DFT results

GGA-PBEsol run on ZnRhIrSi (F-43m) finished: density of states within about 0.4 eV of the Fermi energy = 0.459 states/eV per atom
SG4 run on 2H-TaSe2, Sn_Ta, 1 of 8 replaced (remark: doubtful: the cell's symmetry or starting geometry may have kept it from a lower structure) finished: density of states within about 0.4 eV of the Fermi energy = 0.621 states/eV per atom